Task: estimate the r2SCAN result for ordered Mg₂.₅Cd₀.₅Pt₂Au (I4/mmm) (at 15 GPa).
Answer: change in volume -9.285 %

Task: estimate the HSE06 result for Al₂B₃N₅ (I-4m2) (at 2.5 GPa).
Answer: change in volume -0.802 %

Q: What does r2SCAN give for intermetallic LaLuZrGa₂ (I-4m2) (at 4 GPa)?
A: The change in volume is -5.085 %.

Task: estimate the r2SCAN result for barium zirconium nitride (BaZrN₂) (P4/nmm) (at 8 GPa).
Answer: change in volume -6.353 %